Computed values

When tetragonal SrMnSb (P4/nmm, no. 129) (at a pressure of 4.5 GPa) is calculated with PBEsol, the magnetization M is 1.24 Bohr magnetons per atom.

When unstrained TiO2 (anatase, I41/amd) is measured, the static permittivity is 31 (average over directions). When anatase (titanium dioxide) (-2% (001) biaxial strain) is calculated with PBEsol, the static ε_r is 36.2.

When orthorhombic CsAsS3 (Immm, no. 71) is calculated with PBEsol, the directionally averaged hole effective mass (harmonic mean) is 1.037 m_e.

We ran HSE06 on trigonal Mg2Cd6S7Se (P3m1, no. 156) and found that its strong optical absorption onset E_onset at 10 μm⁻¹ is 3.760 eV, its reflectance at 589 nm is 16.58 %, its index of refraction n for 589 nm light is 2.374, its optical extinction coefficient at a wavelength of 589 nm is 0.018, its index of refraction n for 193 nm light is 2.372 and its optical extinction coefficient at a wavelength of 193 nm is 1.267.

We ran PBEsol on orthorhombic LaYbSe2S (Cmc21, no. 36) (uniaxially strained by +2.25% along [010]) (remark: 4f levels left out) and found that its calculated direct band gap is 0.850 eV.

When tetragonal Co2Pd2Pt (I4mm, no. 107) is calculated with optPBE-vdW, the magnetization M is 0.85 Bohr magnetons per atom.

When Mn2Ni3Ge (P63/mmc) is calculated with HSE12s, the calculated band gap is 0.00 eV.

We ran SevenNet-0 (machine-learned potential) on rhombohedral CoPtAl6 (R3m, no. 160) and found that its atomic volume is 15.4 Å³/atom.